DFT results

## HfV2WO10 (P4)
DFT-PBEsol results
lowest zone-center optical phonon frequency (negative if imaginary): 24.59 cm^-1

## Pt₅Au (No. 123), under 5 GPa
DFT (r2SCAN) results
lowest zone-center optical phonon frequency (negative if imaginary): 47.27 cm^-1